hydroxylated (101) face of α-cristobalite SiO2 with 4.9 OH nm⁻² present as single silanols, loss peak (mostly the O-H stretch of weakly hydrogen-bonded OH bonded to Si) in the infrared difference spectrum (after less before, reacting groups only, field normal to the surface, 20 cm-1 line width) of the step Si-O-H* + HfCl4 → Si-O-HfCl3* + HCl (earlier: SiCl4 binds at O-H and loses Cl as HCl, then H2O replaces the grafted group's Cl with OH, releasing HCl (three times)), simulation cell of 1.6 nm² / r²SCAN+rVV10 (remark: not checked against measurements; the product may have lower forms) / magnitude of the negative IR difference peak per cell, as the intensity of one line of equal height: 3.3 km/mol
monoclinic HfO2, Ti–N complex (Ti_Hf–N_i), charge +2, spin 1/2, about C1 symmetry, nucleus: Ti with 7 O at 1.88 to 2.22 Å and 1 N at 2.59 Å, part of the defect, 2.59 Å from the atom with the most spin / PBEsol on HSE06 geometries (remark: transition-metal guests' couplings missed their lab check) / ⁴⁷Ti isotropic hyperfine coupling constant: -3.04 MHz / ⁴⁷Ti anisotropic hyperfine coupling b (A∥ = a + 2b): -0.41 MHz
aqueous acid–base equilibrium [Sn(C3H2O4)(H2O)2] ⇌ [Sn(C3H2O4)(OH)]⁻ + H⁺ + H2O, ligand, in any protonation state: malonate / PBE0-D3(BJ)/SMD//B3LYP-D4 with 12 explicit outer waters (remark: the same calculation in ωB97M-V/SMD missed its lab check; the method's mean absolute error on like measurements is 2.2 log units) / acid ionization constant (pK_a) at 25 °C: 4.8
ZB GaAs, Te–H complex (Te_As–H_i), trigonal C_3v center, charge q = 0 / r2SCAN / H-Ga bond distance at the defect in the 64-site cell with one k-point: 1.610 angstrom / total spin moment m_spin: 0 Bohr magnetons
[Ca(C6H6O7)(H2O)5] (solvent: water), dodecahedral, singlet, ligand bound by 1 alcohol OH and 2 carboxyl O, protonated at carboxyl O and coordinated alcohol O; ligand, in any protonation state: citrate / ωB97M-V/SMD//B3LYP-D4 with no outer waters / HOMO eigenvalue: -9.896 eV / LUMO energy (may be a diffuse state): 0.473 eV / continuum-model energy of solvation: -328.3 kJ mol⁻¹ / electric dipole moment: 33.13 D
gaseous HfCpMe, name: (cyclopentadienyl)(methyl)hafnium / G0W0@ωB97X-D3(BJ)//ωB97X-D3(BJ) (remark: not checked against measurements; spin-contaminated) / binding energy of occupied level 1, counted from the highest, with levels of like energy grouped: 6.2 eV / binding energy of occupied level 2, counted from the highest, with levels of like energy grouped: 9.3 eV / binding energy of occupied level 3, counted from the highest, with levels of like energy grouped: 13.0 eV / binding energy of occupied level 4, counted from the highest, with levels of like energy grouped: 13.4 eV / binding energy of occupied level 5, counted from the highest, with levels of like energy grouped: 13.7 eV / binding energy of occupied level 6, counted from the highest, with levels of like energy grouped: 14.0 eV
wurtzite AlN with Be on 4.17% of the cation sites and Ti on 4.17% of the cation sites, stress-free, one quasi-random Al44Be2Ti2N48 cell / HSE06 / longitudinal acoustic velocity along c (open circuit): 10.83 km s⁻¹
gaseous Hf(NHtBu)(OMe)3⁻, doublet, anion of: (tert-butylamido)trimethoxohafnium / ωB97X-D3(BJ) (remark: the ion is at best metastable) / distance between the hafnium and nitrogen atoms: 2.083 angstrom / center-to-ligand d_min(Hf–O): 1.977 angstrom / longest center-to-ligand Hf–O distance: 1.996 angstrom / smallest nitrogen–hafnium–oxygen angle: 93 degrees / ∠(N–Hf–O)_max: 114 degrees / O-Hf-O bond angle (min.): 94 degrees
anatase TiO2 (100) (bulk I41/amd, free-standing slab, 8 cation layers), 2×1 slab, +3 O (as peroxide) per surface per 72 Å² cell / r²SCAN+rVV10 (remark: not checked against measurements) / average surface M–O_2c bond length: 1.83 angstrom / average Bader charge of surface O_2c: -1.02 e / average surface M–O_3c bond length: 1.98 angstrom / average Bader charge of surface O_3c: -1.21 e / mean bond length of peroxide O bound to 1 cation (at the surface): 1.84 Å / mean Bader charge of peroxide O bound to 1 cation (at the surface): -0.48 e
lone lead adatom on suspended monolayer 1H-MoSe2 with a molybdenum monovacancy / HSE06+rVV10 on r²SCAN+rVV10 geometries (remark: not checked against measurements; leaving the opening costs more) / out-of-plane migration barrier through the layer, starting at the deepest site: 1.60 eV
P-doped wurtzite Al0.67Sc0.33N (2.08% anion substitution), σ = 0, Al32Sc16PN47 SQS (one configuration), lowest path found for P reversal of 48 f.u., no constraint on the path / r²SCAN+rVV10 / volume per cation site at the transition state: 23.49 Å^3 / (c/a)_TS: 1.503 / calculated bandgap energy (at the transition state): 2.85 eV
transition state of the gas-phase silylation NbH3Cp2 + SiH4 → NbH2(SiH3)Cp2 + H2, singlet pathway / ωB97X-D3(BJ) / imaginary frequency magnitude: 1306 1/cm / hydrogen–silicon interatomic distance for the additional bond joining the reactants: 1.64 angstrom / Mayer bond index of the additional H–Si bond joining the two reactants: 0.45 / q_Hirshfeld (first reactant fragment): 0.30 e
4H-SiC, Al–B complex (AlSi–BC), 4H polytype, charge +1, spin 1/2, on the hexagonal site of Si and the quasi-cubic site of C, about Cs symmetry, nucleus: Si with 3 C at 1.86 to 1.90 Å and 1 B at 1.96 Å, 1.96 Å from the atom with the most spin, mean of 2 alike / HSE06 (remark: this charge is never the stable one; probably depends on the cell's size; the isotropic part lacks core polarization) / smallest-magnitude principal value of the ²⁹Si hyperfine tensor: -2.22 MHz / ²⁹Si principal hyperfine coupling constant (intermediate in magnitude): 20.7 MHz / ²⁹Si HF tensor principal value Aii (largest in magnitude): 21.7 MHz
ZnInGaO4 (R3m), Ce on In's site, ordered model, charge +1 / PBEsol (remark: its small supercell probably lowers the symmetry) / Ce–O distance to the 6 nearest O neighbors: 2.26 angstrom / longitudinal force constant ΦL(Ce–O) for the 6 O atoms nearest to Ce: 4.9 eV/Å²
Se-doped InAlP2 (P4̅m2), 1.56% Se_P, 3.4×10²⁰ cm⁻³, ordered alloy, neutral dopants in a periodic supercell, undoped r2SCAN lattice parameters, without SOC / LAK on r²SCAN geometries (remark: not checked against measurements; the sampled k-points may miss some valleys) / Fermi level relative to the conduction band minimum: 0.165 eV
amorphous multicomponent oxide with In, Ga and Zn cations in a mole ratio of 1:2:1, metal atom (of those within 4 Å) whose 1s level changes most at an O vacancy (charge +2) / r2SCAN (remark: such values missed their lab check; a learned potential made the glass; some sites aren't minima in HSE06; some sites include a lasting rearrangement of the glass) / absolute ⁷¹Ga C_Q (mean of 16 sites where that metal is Ga): 29.0 MHz / lower end of the range of unsigned ⁷¹Ga quadrupole couplings C_Q at 16 such gallium sites: 9.5 MHz / max abs(C_Q) of ⁷¹Ga for 16 sites with Ga as that atom: 55.1 MHz / site-to-site variation (1σ) in the magnitude of the ⁷¹Ga nuclear quadrupole coupling constant C_Q among 16 gallium sites: 13.4 MHz / average magnitude of ⁷¹Ga C_Q in GaO_4 environments (12 sites): 28.6 MHz / average magnitude of ⁷¹Ga C_Q in GaO_5 environments (3 sites): 21.9 MHz
P in place of Hf at the 180° domain wall on (010) in polar orthorhombic (Pca21) Hf0.5Zr0.5O2, with the tetragonal pattern reversed and the polar layers in register, which is locally Pbca, cations ordered in planes that alternate along c, charge +1, defect at (0, 0, 0) of the non-polar parent's cell, one defect per 53 Å² of wall, wall moving with oxygen crossing the cation plane / r²SCAN+rVV10 (remark: not checked against measurements) / activation energy for motion of an equal area of pristine domain wall: 0.743 eV
aqueous oxidation of the Si-Si bond of SiF3-SiH2CH3 (a cluster model of carbon-doped silicon) by H2O2, 1 M etchant, +3 explicit H2O, multi-step oxidation / ωB97M-V/SMD//B3LYP-D4 (remark: this method missed its lab check) / gas-phase electronic component of the free-energy barrier at 25 °C: -10.2 kJ mol⁻¹ / continuum solvation contribution to the Gibbs energy of activation at 25 °C: 20.4 kJ mol⁻¹ / zero-point correction to the Gibbs free energy barrier at 25 °C: 3.6 kJ mol⁻¹ / thermal enthalpy part of the Gibbs energy barrier at 25 °C: -3.1 kJ mol⁻¹ / activation entropy term −TΔS‡ at 25 °C: 60.4 kJ mol⁻¹
extra H atom at an interstitial site near the amorphous La2O3/amorphous SiO2 interface, within amorphous SiO2, 3.5 Å off interface 2, attached to 1 O in charge state q = +1, to 1 Si in charge state q = -1 / r2SCAN (remark: one site in one model; includes a wider rearrangement of the stack; its depth differs with its charge; the same calculation in HSE06 missed its lab check) / +1/-1 trap level above the valence band edge of amorphous La2O3: 2.46 eV
Ga-Zn-O in the amorphous phase (Ga:Zn at. ratio 2:1), O atom (neighbours Ga at 1.85 Å (which has 4 O), Ga at 1.92 Å (4 O), Zn at 1.95 Å (3 O); 1.98 Å from the defect) at an O vacancy (charge +2; the missing O was bonded to 2 Ga and 1 Zn; nearest metals Ga at 2.3 Å, Zn at 2.3 Å, Ga at 2.4 Å, Ga at 3.1 Å and Ga at 3.4 Å) / r²SCAN with a full core hole (remark: such values missed their lab check; a learned potential made the glass) / O K-edge absorption onset shift relative to the same atom without the defect: 0.29 eV / defect-induced shift of the same atom's O K-edge absorption centroid: -0.18 eV
reaction Ti(CH3CH(CH3)O)4* → Ti(CH3CH(CH3)O)3(CH3C(CH3)O)* + H* on Si-terminated C54-TiSi2(111) precovered with 17.6 Ti per nm², A = 1.82 nm² / optB88-vdW//rev-vdW-DF2 (remark: the same calculation in rev-vdW-DF2 missed its lab check on clean surfaces' barriers; an adsorbed state may be short-lived; the surface itself rearranges; only an estimate, as no saddle converged) / activation energy from the adsorbed reactant: 0.46 eV
Pd atom inserted into amorphous InGaZnO4, charge state +2, EF at midgap, averaged over the lowest-energy site of each cell / PBEsol on r²SCAN geometries (remark: not checked against measurements; a learned potential made the glass) / solution energy with respect to elemental bulk Pd: -0.19 eV / insertion energy relative to an isolated Pd atom: -4.63 eV
β-Si3N4(0001) with 6.0 NH2 and 6.0 NH per nm², C atom (in a molecule with no bond to the surface; bonded to 3 H and C; one of 2 alike) of intact adsorbed Hf(MeCp)2Me(OMe), coverage 0.67 per nm² / PBEsol ΔSCF on r²SCAN+rVV10 geometries (remark: not checked against measurements) / core-level C 1s binding-energy shift (relative to C bonded to 3 H and C in gaseous Hf(MeCp)2Me(OMe)): -1.37 eV
alpha-Al2O3, Fe interstitial (Fe_i), total magnetic moment 1 μB for q = -1 and 2 μB for q = -2 / DD-r²SCAN (remark: one charge is never the lowest (negative U); the spin is unsure; a lower electronic state was found; the carrier changes its orbital on the way; one vibration describes it poorly; from an extrapolated curve; such barriers missed their lab check, and real ones can be far lower) / classical e⁻ capture barrier (CCD curve crossing, q_initial = -1): 0.14 eV / ΔEb for e⁻ capture (Marcus), initial charge state -1: 0.00 eV
gas-phase abstraction by CH3 from the copper amidinate Cu(iPr-amd), yielding Cu(CH3CH(CH2)NC(CH3)NCH(CH3)CH3) and CH4, iPr-amd: N,N'-diisopropylacetamidinate / ωB97M-V//ωB97X-D3(BJ) (remark: this method missed its lab check on transition metals' reaction enthalpies) / Gibbs free energy of the products relative to the reactants at 300 °C and 1 bar: -32.7 kJ mol⁻¹ / Gibbs free energy of the products relative to the reactants at 400 °C and 1 bar: -31.1 kJ mol⁻¹
O vacancy near an interface of the Hf0.5Zr0.5O2/SiO2/Si(001) stack, 2.1 Å into the amorphous SiO2 from interface 2, the first interface of SiO2 with Hf0.5Zr0.5O2, at a site bonded to 2 Si, Fermi level at the VBM of Si, against O2 molecules / HISS (remark: one site in one model; includes a wider rearrangement of the stack; not checked against measurements) / formation energy (q = +2): 5.37 eV
GeS2 (amorphous), one H2O molecule / transition-state theory on r²SCAN on r²SCAN+rVV10 geometries (remark: not checked against measurements; a learned potential made the glass; may hold only below about 10^3 Pa; uncertain by an order of magnitude or more; a real film may be far more permeable; in some cells a lower path may be missing, or what the saddle joins is unconfirmed, or the barrier is only a lower bound for its path, or one of the path's saddles is unconfirmed, so the barrier may be too low, or the top is approximate, as no saddle converged) / log10 permeability in mol/(m s Pa) at 25 °C (dilute-gas limit, median of 5 cells): -17.9
diamond cubic Si (Fd-3m), Ge on Si's site next to interstitial Cu, charge 0, spin 1/2, about C2v symmetry, nucleus: Ge with 4 Si at 2.39 to 2.44 Å and 1 Cu at 2.79 Å, part of the defect, 2.79 Å from the atom with the most spin / HSE06 (remark: probably depends on the cell's size; the isotropic part lacks core polarization) / isotropic ⁷³Ge hyperfine constant: -17.5 MHz / uniaxial part (A∥ − A_iso)/2 of the Ge-73 hyperfine tensor: -0.11 MHz
ScAl7N8 (Cm), Gd on the Sc site (GdSc), ordered phase of the alloy / DD-RSH-CAM (remark: a further charge may be stable) / maximum stable charge state, q_max: 1 e / lowest value of q among the stable charge states: 0.00 e
hydroxylated bixbyite In2O3(111), with 3.4 bridging OH per nm², O atom (in HOZn; bonded to H and Zn; accepting an H bond from O) of the adsorbed product of the step O-ZnEt* + H2O → O-Zn(OH)* + C2H6 (earlier: ZnEt2 binds at O-H and loses Et as C2H6), coverage 0.56 per nm² / HSE06 ΔSCF on r²SCAN+rVV10 geometries (remark: its lab check passed, but had no case like this; the product may have lower forms) / O 1s core-level binding energy (CLBE, from the surface's pre-adsorption vacuum level, aligned to one measured peak): 536.12 eV / O 1s chemical shift referenced to the substrate's own O 1s line: 2.30 eV
borophosphosilicate glass with three B and two P to 14 Si (modelled as Si28B6P4O75), reaction P=O + HCl → P(Cl)-OH of one molecule with one P=O bond, at one 1.45 Å bond picked as typical, with the attacked P bonded to O at 1.45, O at 1.56, O at 1.56 and O at 1.58 Å, and the double bond's O to 1 P / r²SCAN+rVV10 (remark: barely checked against measurements; the glass is a bond-switching model; probably about 0.2 eV too low, to judge by coupled cluster on molecules) / activation energy relative to the molecule's lowest-energy state next to the bond: 1.24 eV
Ag(111) + 3.5 H/nm² (adsorbed on the bare surface), removal of one surface atom as AgH(g), cell area 0.86 nm² / r²SCAN+rVV10 (remark: not checked against measurements; an upper bound) / energy of removal at the most favourable site found, using surface ligands where any are needed: 3.56 eV